Computed values

lithium scandium iridium antimonide LiScIrSb [F4̄3m] / DFT-r2SCAN / minimum Ir–Sb interatomic distance 2.78 Å / minimum Li–Sc interatomic distance 2.78 Å / minimum Sc–Ir interatomic distance 2.78 Å
CsCl-type RuV / DFT-r2SCAN / minimum V–Ru interatomic distance 2.60 Å
titanium manganese rhodium silicide TiMnRhSi [F4̄3m] / DFT-r2SCAN / minimum Mn–Si interatomic distance 2.54 Å / minimum Rh–Si interatomic distance 2.54 Å / minimum Ti–Mn interatomic distance 2.54 Å
intermetallic BaZn₂Sn₂ [P4/nmm] / DFT-r2SCAN / minimum Zn–Sn interatomic distance 2.68 Å / minimum Ba–Sn interatomic distance 3.61 Å
BrF₄·2HF [Pc] / r²SCAN+rVV10 / minimum H–F interatomic distance 0.97 Å / minimum Br–F interatomic distance 1.82 Å
barium magnesium germanide BaMg₆Ge₂ [P4/mmm] / DFT-r2SCAN / Ge–Ge nearest-neighbor distance 2.75 Å / minimum Mg–Ge interatomic distance 2.77 Å / Mg–Mg nearest-neighbor distance 3.18 Å / minimum Ba–Ge interatomic distance 3.52 Å
intermetallic BaPd₂In₂ [C2/m] / DFT-r2SCAN / minimum Pd–In interatomic distance 2.71 Å / minimum Ba–Pd interatomic distance 3.28 Å
yttrium copper oxide Y₂CuO₄ [I4/mmm] / r²SCAN+U / minimum Cu–O interatomic distance 1.93 Å / minimum Y–O interatomic distance 2.24 Å